tetragonal CaZrSb (space group P4/nmm) by rMS-RPBEl => D(E) averaged from about 0.2 eV below to about 0.2 eV above EF 0.327 states/eV per atom
triclinic ZnCdSn2P3As (space group P1), +2% biaxial strain in the (001) plane by HSE06 => theoretical E_gap 0.97 eV
tetragonal Ca2La4Sn2ON (space group I4/mmm) by r2SCAN => mean atomic volume 25.3 Å3/atom
monoclinic MoW3 (space group P2/m) by HSE06 => D(E) averaged from about 0.2 eV below to about 0.2 eV above EF 0.364 states/eV per atom, ⟨vF⟩ 8.314 10⁵ m/s
Sc2ZnAl (space group Fm-3m) by HSEsol => theoretical E_gap 0.00 eV
rhombohedral TiSnPtS6 (space group R3), -2.4% biaxial strain in the (0001) plane by rVV10 => mean atomic volume 20.9 Å3/atom
trigonal CdHg5S2Te4 (space group P3m1) by r2SCAN => lowest zone-centre optic mode frequency (negative when imaginary) 13.10 cm-1
trigonal Lu3Zr2N4 (space group P-3m1) by HSE06 => D(E) averaged from about 0.2 eV below to about 0.2 eV above EF 0.310 states/eV per atom
tetragonal TiVGe (space group I4/mmm) by MACE-MPA-0 (machine-learned potential) => mean atomic volume 15.1 Å3/atom
orthorhombic Ta3Ir2NiZnAl2 (space group Amm2) by LDA => mean atomic volume 14.5 Å3/atom
orthorhombic perovskite yttrium indate, +0.8% biaxial strain in the (010) plane by r2SCAN => a 5.854 Å, lattice parameter b 8.030 Å, c-axis length 5.528 Å, mass density 6.434 g cm⁻³, mean distance to the closest neighbouring atom 2.170 Å, shortest In–neighbor distance in the first coordination shell 2.141 Å
Sr2TlTaO6 (space group Fm-3m) by HSE06 => ν_VRH 0.354, longitudinal acoustic velocity (polycrystalline average) 5.391 km/s, vt (polycrystal) 2.561 km/s, elastic-constant Debye temperature TD 353.6 K
orthorhombic Zr3Ti3Te4 (space group Amm2) by HSE06+D3(BJ) => formation energy -0.74 eV/atom
tetragonal AlGe2Sb (space group I-42d) by HSE06 => formation energy 0.01 eV/atom
trigonal In2Al2AsP3 (space group P3m1) by HSE06 => lowest zone-centre optic mode frequency (negative when imaginary) 45.74 cm-1
trigonal CuAsTe (space group P-3m1) by HSE06 => formation energy -0.04 eV/atom